With DFT-PBEsol, we obtain for wurtzite cadmium(II) selenide in P6_3mc an elastic tensor component C44 of 12.68 GPa, a Poisson's ratio (Voigt–Reuss–Hill average) of 0.370, a polycrystalline P-wave velocity of 3.576 km s⁻¹, a transverse wave speed cT in a polycrystalline solid of 1.623 km s⁻¹ and a Debye temperature ΘD from the average sound velocity of 178.8 K. In the lab, CdSe (P63mc) shows a C44 of 13.2 GPa, a Poisson's ratio of 0.37, a longitudinal speed of sound of 3.63 km/s, a transverse speed of sound of 1.59 km/s and a Debye temperature of 181 K.